First-principles data

## monoclinic Ga₅Al₂As₆Sb (Cm, No. 8), neutral Ga on the Al site (next to 4 As), cell size N_atoms = 42
HSE06 hybrid DFT results
average outward displacement of the defect's nearest neighbors: 0.004 Å
largest displacement magnitude among host-lattice atoms: 0.005 Å

## cubic ordered Hf₀.₅Zr₀.₅V₂ (F4̄3m, No. 216), neutral vanadium monovacancy, 24-atom supercell, elemental reference states
optB88-vdW results
remark: doubtful: it includes the strain energy of another functional's geometry
defect formation energy: 1.96 eV

## rhombohedral Sc₄Ru₂ZnGa intermetallic (R3̄m, No. 166), Sn atom occupying a Zn lattice site, 1 out of 4
HSE06 hybrid DFT results
density of states within about 0.4 eV of the Fermi energy: 0.417 states/eV per atom

## BaAuSn (P-6m2), (11-20) surface, 7.3 Å film
r2SCAN meta-GGA results
density of states within about 0.2 eV of the Fermi energy: 0.756 states/eV per atom

## orthorhombic Ti₂OF₅ (Imm2, No. 44), Sc atom occupying a Ti lattice site, 1 out of 8
r2SCAN meta-GGA results
length of lattice vector a: 5.534 Å
unit-cell parameter b: 7.642 Å
unit cell dimension c: 5.534 Å
average nearest-neighbor distance at the 6-coordinate dopant site: 2.007 Å
change in average atomic volume: 1.597 %

## 14H-lead(II) iodide, two-dimensional crystal, 1 ML
PET-OMat-S (machine-learned potential) results
remark: doubtful: it includes the strain energy of another functional's geometry
ΔH_f: -0.80 eV/atom

## orthorhombic CoPd₂Pt₂Ni₄ intermetallic (Imm2, No. 44)
r²SCAN+rVV10 results
density of states within about 0.4 eV of the Fermi energy: 0.945 states/eV per atom
spin polarisation in the vicinity of the Fermi level: -63.88 %
max. atomic spin moment m_s: 2.204 μ_B

## monoclinic Ti₃PtSi₄ (titanium platinum silicide) (Pm, No. 6)
r²SCAN+SOC results
density of states within about 0.4 eV of the Fermi energy: 0.555 states/eV per atom